When Ca-site Ta in monoclinic CaGa$_{4}$O$_{7}$ (C2/c, #15) (1 of 4 replaced) is calculated with GGA-PBEsol (remark: doubtful: the moment doesn't fit the electron count, so bands are partly filled on this k-mesh), the cell spin magnetic moment is 1.372 μB and the maximum site-projected spin moment is 0.482 μB.
When vanadium-site Ti in tetragonal Hf$_{2}$VIn (P4/mmm, #123) (1 of 8 replaced) is calculated with r²SCAN, the cell length a is 3.402 Å, the unit-cell edge length c is 6.845 Å, the mean distance between the dopant and its 8 nearest neighbours is 2.903 Å and the change in cell volume per atom is 0.670 %.
We ran HSE on Bi substituting for Te (next to 1 Cd and 3 Hg) in Cd3HgS2Te2 (R3m) (1 in 8) and found that its calculated E$_{LUMO}$ − E$_{HOMO}$ is 0.000 eV.
We ran HSE12s+SOC on monoclinic GaAlSSe$_{2}$ (Cc, #9) and found that its calculated E$_{g}$^dir is 3.267 eV.
We ran r2SCAN+SOC on Li2CaAg2As2 (R-3m) and found that its density of states within about 0.2 eV of the Fermi energy is 0.074 states/eV per atom.
We ran r²SCAN on Hf-site Zr in tetragonal HfSb$_{2}$ (hafnium diantimonide) (I4/mcm, #140) (1 of 8 replaced) and found that its cell length a is 6.814 Å, its unit-cell edge length c is 6.189 Å, its mean distance between the dopant and its 10 nearest neighbours is 3.051 Å and its change in cell volume per atom is 0.276 %.
We ran HSE on the monoclinic IrNi$_{5}$(110) surface (C2/m, #12) (12.8-Å-thick slab) (remark: doubtful: the cells may be in different spin or electronic states, so their differences needn't come from the stated change) and found that its net spin moment is 0.97 μ_B/atom.
When Sr2NiAuAl4 (Pm) is calculated with HSE, the calculated bandgap energy is 0.00 eV.
When the neutral Tc vacancy (6-fold site) in C14 Laves phase ScTc$_{2}$ (P6$_{3}$/mmc, #194) (36-atom supercell, Sc-rich conditions) is calculated with optB88-vdW (remark: doubtful: it includes the strain energy of another functional's geometry), the E$_{f}$ is 1.91 eV.
When Bi-site Sn in a sheet of SiBiTe$_{3}$ (1 of 6 replaced) is calculated with GGA-PBEsol (remark: doubtful), the cell spin magnetic moment is 0.500 μB and the maximum site-projected spin moment is 0.076 μB.
We ran GGA-PBEsol on the hexagonal MgGa$_{2}$(0001) surface (P6$_{3}$/mmc, #194) (13.6-Å-thick slab) and found that its calculated bandgap energy is 0.00 eV.
We ran AM05 on monoclinic CaZnP (C2/m, #12) (remark: doubtful: it includes the strain energy of another functional's geometry) and found that its formation energy per atom is -0.74 eV/atom.
We ran mBEEF on Au5In2 (C2/c) and found that its density of states within about 0.4 eV of the Fermi energy is 0.272 states/eV per atom.
When Sc-site Hf (site 2 of 3) in monoclinic Y$_{2}$Sc$_{3}$AlN$_{6}$ (C2, #5) (1 of 9 replaced) is calculated with HSE, the calculated widest DOS gap near the Fermi level E$_{F}$ is 1.259 eV and the calculated E$_{LUMO}$ − E$_{HOMO}$ is 0.000 eV.
When tetragonal ordered In$_{0.2}$Al$_{0.8}$Sb (I$\bar{4}$, #82) is calculated with HSE, the calculated E$_{g}$^dir is 1.895 eV and the hole eff. mass (directional harmonic avg.) is 0.180 mₑ.
When tetragonal Cu$_{5}$Al$_{4}$ (I4/mmm, #139) is calculated with WC, the calculated bandgap energy is 0.00 eV.